DFT results

DFT-r2SCAN run on Cl solute at the Σ13 (431)/[-111] symmetrical tilt grain boundary of bcc Mo, preferred segregation site, areal solute density 1/1.01 nm⁻² finished: r_min(Cl–Mo) measured from the solute = 2.30 angstrom, Cl solute charge from Bader analysis = -0.98 e, V_Vor(Cl solute) = 13.5 Å3
DFT-r2SCAN run on Cl substitutional for Si at the C11b MoSi2 (211) twin boundary, preferred segregation site, areal solute density 1/0.85 nm⁻² finished: r_min(Cl–Mo) measured from the solute = 2.44 angstrom, r_min(Cl–Si) measured from the solute = 2.65 angstrom, Cl solute charge from Bader analysis = -0.67 e, V_Vor(Cl solute) = 16.0 Å3
DFT-r2SCAN run on Cl substituting for Si at the coincidence interface of tetragonal MoSi2(110) with β-Si3N4(0001), preferred site, area per solute 0.53 nm², surface cell ratio 3:1, relative rotation 29.9°, residual Si3N4 strain 3.1% / 2.8% (remark: an idealized interface, with no sites tried inside the Si3N4) finished: r_min(Cl–Mo) measured from the solute = 2.53 angstrom, r_min(Cl–Si) measured from the solute = 2.87 angstrom, r_min(Cl–N) measured from the solute = 2.95 angstrom, Cl solute charge from Bader analysis = -0.63 e, V_Vor(Cl solute) = 17.8 Å3